Simulation summary

| compound | functional | remark | transition-state Hf–N bond length for the bond being broken [Å] | transition-state N–H distance for the bond being formed [Å] | modulus of the imaginary harmonic frequency of the transition structure on a rigid slab [1/cm] | net Bader charge of the adsorbate at the transition state [e] | zero-point energy correction to the forward activation energy [eV] |
|---|---|---|---|---|---|---|---|
| the reaction Hf(N(CH3)2)3(NH2)* + H* → Hf(N(CH3)2)2(NH2)* + HN(CH3)2* on Hf/N-terminated HfN(100) | rev-vdW-DF2 | a much lower path may exist | 2.79 | 1.38 | 1340 | -0.33 | 0.02 |